First-principles data

the reaction MoO2Br2* → MoOBr2* + O* on Mo(110) precovered with 10.7 H per nm², 1.12 nm² cell; rev-vdW-DF2 (remark: the layer rearranges into a higher form than its reference, and a lower one may exist); Mo-O bond length in the transition state (breaking bond) 2.83 Å; transition-state imaginary-mode wavenumber with immobile slab atoms, sign dropped 44 1/cm; net adsorbate charge at the transition state from Bader analysis -1.88 e; ZPE difference between transition state and initial state -0.02 eV
the reaction Mo(CO)* → Mo* + CO* on Si-terminated hexagonal MoSi2(10-11); rev-vdW-DF2 (remark: an earlier saddle may be higher); Mo-O bond length in the transition state (breaking bond) 4.15 Å; transition-state imaginary-mode wavenumber with immobile slab atoms, sign dropped 62 1/cm; net adsorbate charge at the transition state from Bader analysis -0.54 e; ZPE difference between transition state and initial state -0.02 eV
dissociation step Mo(NH)(CO)(ad) → Mo(NH)(ad) + CO(ad) on β-Mo₂N(001) with mixed Mo/N termination; rev-vdW-DF2 (remark: an earlier saddle may be higher); Mo-O bond length in the transition state (breaking bond) 2.72 Å; transition-state imaginary-mode wavenumber with immobile slab atoms, sign dropped 38 1/cm; net adsorbate charge at the transition state from Bader analysis -1.30 e; ZPE difference between transition state and initial state -0.05 eV
elementary step *MoO → *Mo + *O on the Si-terminated (110) surface of Mo₃Si; rev-vdW-DF2 (remark: the saddle has no imaginary mode on a rigid slab); Mo-O bond length in the transition state (breaking bond) 2.95 Å; net adsorbate charge at the transition state from Bader analysis -1.14 e; ZPE difference between transition state and initial state -0.02 eV